r²SCAN+rVV10 gives Sb2S2Te (space group R3m) a volume of 26.9 Å³ per atom.
MACE-MPA-0 (machine-learned potential) predicts that ordered In0.5Ga0.5O (space group No. 166) has a volume of 13.4 Å³ per atom.